(101)-oriented α-cristobalite SiO$_{2}$ with a single-silanol surface concentration of 4.9 × 10¹⁴ cm⁻², O atom (in C9H23HfN2O; bonded to C and Hf; accepting an H bond from O) of the adsorbed product of the step O-Hf(NEtMe)3* + iPrOH → O-Hf(NEtMe)2(OiPr)* + HNEtMe (earlier: Hf(NEtMe)4 binds at O-H and loses NEtMe as HNEtMe), coverage 0.61 per nm²
functional: r2SCAN+rVV10
remark: the product may have lower forms
d(O–C): 1.43 Å
d(O–Hf): 1.98 Å
r(H···A) as hydrogen-bond acceptor from O–H: 1.64 Å
height along the surface normal, measured from the adsorbate-free slab's topmost heavy atom: 1.4 Å